Simulation summary

Pca2₁ Hf0.5Zr0.5O2 with Al on 12.5% and Nb on 12.5% of the cation sites, stress-free, one quasi-random Hf12Zr12Al4Nb4O64 cell by r²SCAN+rVV10 -> effective coordination number of Al 5.4, mean bond length of Al 1.929 Å, effective coordination number of Hf 6.4, mean bond length of Hf 2.112 Å, effective coordination number of Zr 6.3, mean bond length of Zr 2.122 Å
monoclinic gallia, N interstitial, charge +2, spin 1/2, about C1 symmetry, nucleus: Ga with 4 O at 1.83 to 1.89 Å, 2.86 Å from the atom with the most spin by DFT-HSE06 -> quadrupole coupling eQVzz/h of ⁶⁹Ga 14.6 MHz, field-gradient asymmetry η 0.73, net spin on the atom (in its Voronoi cell) 0.003 electrons, net d spin on the atom (in its PAW sphere) 0.001 electrons
polar orthorhombic (Pca21) Hf0.5Zr0.5O2 with Mg on 3.12% of the cation sites, compensating vacancies on 1.56% of the O sites and uncompensated vacancies on 3.12% of the O sites, stress-free, one quasi-random Zr16Hf15MgO61 cell by DFT-PBEsol (remark: not checked against measurements) -> mean static permittivity (at fixed strain) 25.4, mean optical permittivity 5.65, static permittivity along the long axis a (at fixed strain) 21.9, static permittivity along b (at fixed strain) 27.4, static permittivity along the polar axis c (at fixed strain) 27.0
Ti on Ta's site in amorphous Ta4N, mean over sites by RPBE on r²SCAN geometries (remark: not checked against measurements; a learned potential made the glass; sites were chosen for an easy hop of the host's atom) -> binding energy to a neighbouring Ta vacancy (positive if they attract) -0.06 eV